First-principles data

Q: What does rev-vdW-DF2 give for Ru(acac)3 adsorbed on bare Co(0001) (coverage 0.68 per nm², intact)?
A: The shortest C-Co bond length between adsorbate and surface is 1.99 angstrom.